We ran optB86b-vdW on Ta2Se3 (space group P2_1/m) (under biaxial strain of +3% in the (001) plane) and found that its density of states within about 0.2 eV of the Fermi level is 0.439 states/eV per atom.
When CH7P7O4 (space group Pc) (under biaxial strain of +1% in the (100) plane) is calculated with HISS, the computed band gap is 2.1 eV.
We ran optPBE-vdW on FeCo2Pt3 (space group Cm) (remark: doubtful: it includes the strain energy of another functional's geometry) and found that its energy of formation is 0.0 eV/atom.
We ran PET-OMat-S+D3(BJ) (machine-learned potential) on Sr2Ca2AsBiO (space group I4mm) (under biaxial strain of +3% in the (110) plane) and found that its volume is 28 Å³/atom.